Computed values

We ran DFT-LDA on a neutral Mg vacancy in MgScIr4Ga2 (P4/mmm) (32-atom cell) and found that its density of states within about 0.4 eV of the Fermi energy is 0.345 states/eV per atom.

We ran HISS on hexagonal Hf2N2Se(11-20) surface (P63/mmc) (7.2 Å slab) and found that its E_vac − E_VBM is 6.9 eV.

When Al substituting for Ga (site 3 of 4) in Ga2AsSb (Pmn21) (1 in 16) is calculated with evGW0@r2SCAN, the theoretical largest eigenvalue gap in the neighborhood of the Fermi level is 0.950 eV and the theoretical ε(lowest unoccupied) − ε(highest occupied) is 0.950 eV. As measured, undoped GaAs0.5Sb0.5 (alloy, F-43m) has a band gap of 0.81 eV.

We ran HSE06 hybrid DFT on a (001)-oriented film of Pb3S2Br2 (film thickness ~8 Å, plane indexed on the ordered lattice, Cl replacing the outermost Br atoms) and found that its theoretical Eg (direct) is 2.443 eV.

We ran DFT (PBEsol) on orthorhombic Ga3AlN4 (Pmm2) and found that its theoretical largest eigenvalue gap in the neighborhood of the Fermi level is 2.202 eV and its theoretical ε(lowest unoccupied) − ε(highest occupied) is 2.202 eV. Experimentally, Al0.25Ga0.75N (alloy, amorphous) has an optical gap of 4.1 eV (film, from transmission cutoff near 300 nm, UV-visible transmission).

We ran HSE06 hybrid DFT on an Al substitutional on Zn (AlZn) (site 1 of 3) in monoclinic Mg3Zn3S4Se2 (Cm) (11.1% Al doping) (remark: doubtful: the k-mesh, or the interpolation on it, may be too coarse) and found that its theoretical largest eigenvalue gap in the neighborhood of the Fermi level is 3.254 eV.

We ran DFT (PBEsol) on Fe substituting for Ru (site 1 of 2) in Ba4LaRu3O12 (C2/m) (1 in 6) and found that its density of states within about 0.4 eV of the Fermi energy is 0.400 states/eV per atom, its spin polarisation near the Fermi level is -23.28 %, its total spin magnetic moment of the cell is 10.02 Bohr magnetons and its max. atomic spin moment ms is 1.616 Bohr magnetons.

We ran rVV10 on a 2D sheet of monoclinic FeNb2S6 (C2/m) (2 ML) and found that its magnetization M is 0.2 μ_B/atom.

When orthorhombic Sc3NiZn2 (Cmmm) is calculated with HSE06 hybrid DFT, the density of states within about 0.2 eV of the Fermi energy is 0.541 states/eV per atom.

When a 2D sheet of rhombohedral HfZr3Se8 (R-3m) (2 ML) is calculated with HISS+SOC, the theoretical bandgap energy is 1.2 eV.

When trigonal MgIn6Sn2(10-10) surface (P-3m1) (9.0 Å slab) is calculated with r2SCAN meta-GGA (remark: doubtful), the density of states within about 0.2 eV of the Fermi energy is 0.329 states/eV per atom.

When trigonal Ba3ScNb2O9 (P-3m1) is calculated with DFT (PBEsol), the unit-cell edge length a is 5.781 angstrom and the unit-cell edge length c is 7.081 angstrom.